bare Cu(100), C atom (bonded to H and 2 C, and to Cu of the surface; one of 5 alike) of intact adsorbed aniline, coverage 0.99 per nm² | r2SCAN on r2SCAN+rVV10 geometries | ground-state q$_{Bader}$(C) -0.13 e | Bader charge on C in the core-hole state, including the charge of the hole -1.25 e | number of electrons gained by the adsorbate on core-hole formation from Bader analysis, which overestimates the charge transfer 0.85 | range (max − min) of C 1s shifts over like atoms in the initial-state approximation 0.17 eV
ZrC (Fm-3m), interstitial Ni | PBEsol on r2SCAN geometries (remark: not checked against measurements) | solution energy of Ni relative to bulk Ni 4.33 eV
(010) facet of YF$_3$, ligand transfer F* + AlCl(CH3)2 → Cl* + AlF(CH3)2, which hands Cl to a top Y atom (originally bonded to 8 F), lateral cell area of 1.66 nm² | HSE06-D3(BJ)//r2SCAN+rVV10 (remark: not checked against measurements) | E$_{ads}$ before reaction (negative = bound) -1.58 eV | reaction energy from the separated reactants to the separated products -0.14 eV | reaction energy with products still adsorbed, relative to the separated reactants -2.03 eV | E$_{des}$ of the gaseous product 1.88 eV
unpassivated (110) face of rutile-structured SnO$_2$, ordered monolayer of the carboxylic acid C12H22O2 (R-COOH → RCOO* + H*, R = undec-10-enyl, H* on a surface anion) | optB88-vdW on rev-vdW-DF2 geometries (remark: this kind of calculation missed its lab check; sensitive to the slab's thickness; at one density or more, not every molecule is bonded to the surface; at one density or more, protons moved, so the layer isn't quite the equation's product) | coverage Γ of lowest E per molecule (tested at 2.33, 3.11 and 4.66) 2.33 molecules/nm²